Computed values

crystal  space group  system  method  remark  result
Br6 Li2 Pt1  P-31m  -  MACE-MPA-0+D3(BJ) (machine-learned potential)  -  E_f -1.13 eV/atom
β-ZnP2  -  Pd_{P} (site 4 of 4), 6.25% Pd doping  r²SCAN  doubtful  total magnetic moment per cell 0.333 μB; maximum site-projected spin moment 0.061 μB
MAX-phase Ta2GaC  -  -  r2SCAN+SOC  -  density of states within about 0.4 eV of the Fermi energy 0.342 states/eV per atom
HfTa2NbN4  P3m1  -  HSE  doubtful: it includes the strain energy of another functional's geometry  E_f -1.32 eV/atom
Ag1 S4 Y1 Zr1  Imma  Bi_{S} (next to 1 Ag, 2 Y and 1 Zr), 1-in-16 replacement  r2SCAN+D3(BJ)-ATM  doubtful  total magnetic moment per cell 0.333 μB; maximum site-projected spin moment 0.114 μB
C2 Ga2 Mo1 Ta3  P3m1  Pb_{Ga} (next to 6 Ga and 6 Ta), 1-in-8 replacement  r²SCAN  -  lattice constant a 3.136 angstrom; unit-cell edge length c 13.37 angstrom; mean dopant-site bond length (CN = 12) 3.018 angstrom; change in cell volume per atom 1.935 %
TaNb2VS10  Pm  -  HSE06+D3  -  ρ_calc 3.135 g/cc; mean nearest-neighbor separation 2.202 angstrom; lattice constant a 6.157 angstrom; cell length b 4.463 angstrom; unit-cell edge length c 14.23 angstrom; angle between the a and c axes of the conventional cell 90.31 deg
Pt2Sn5  -  (10-11) film, about 8 Å thick  HSE  -  density of states within about 0.2 eV of the Fermi energy 0.369 states/eV per atom
As2 Bi2 Hf3 Zr1(11-20) slab  P3m1  d_slab = 5.9 Å  HSE  -  density of states within about 0.2 eV of the Fermi energy 0.248 states/eV per atom
ZrNi3Ge2  P63/mmc  (10-10) surface, 10.3 Å film  r²SCAN  -  electron work function 4.68 eV
Ag1 Ga4 Zn5  R-3m  neutral V_{Ag}, 40-atom cell, μi = μi(pure element)  PET-MAD-S 1.6 (machine-learned potential)  -  formation energy E_f 0.74 eV
As1 O6 Pb1 Pt1  P312  neutral Pb_{i}, supercell size: 27 atoms  GGA-PBEsol  -  maximum host-atom displacement 0.397 angstrom
Al2 Ca3 P4  C2/c  Se_{P} (6-fold site), 1-in-16 replacement  HSE  doubtful: it includes the strain energy of another functional's geometry  substitution energy 0.33 eV
Mg1 Pd3 Sc2  P4/mmm  neutral V_{Pd} (next to 6 Pd and 8 Sc), 24-atom cell, μi = μi(pure element)  GGA-PBEsol  -  formation energy E_f 2.20 eV
Be3ZnTe2S2  Cmm2  -  GGA-PBEsol  -  bulk modulus K 71 GPa
AlB2P3  P63mc  Ge substituting for B (site 2 of 2), 1 in 16  BEEF-vdW  -  substitution energy 1.70 eV
Ni1 V5(010) slab  Cmmm  d_slab = 6.0 Å  v2-sregTM  -  electron work function 4.87 eV
MgZn3O4  I4/mmm  (100) surface, 6.4 Å film  r2SCAN+D4  -  electron affinity χ 3.26 eV
Bi1 Fr1 Pb1(010) slab  Imm2  d_slab = 10.8 Å  GGA-PBEsol  -  electron affinity χ 3.28 eV
Co3 Ni3 Pd2  R3m  -  N12  -  density of states within about 0.2 eV of the Fermi energy 1.282 states/eV per atom; spin polarization near the Fermi level -71.68 %; maximum site-projected spin moment 1.707 μB
Al1 In4 Mg5  P4/mmm  -  PET-OMAD-S (machine-learned potential)  -  E_f -0.09 eV/atom
Ga4TaNb3O16  C2  -  SG4  doubtful  hole eff. mass (directional harmonic avg.) 2.142 m₀
K2LiGaAs2  Cmce  Cd substituting for Ga, 1 in 4  HSE  doubtful: it includes the strain energy of another functional's geometry  substitution energy 1.18 eV
C1 F1 La1 N2(100) slab  Cmcm  d_slab = 3.8 Å  LDA  -  VBM depth below vacuum 6.64 eV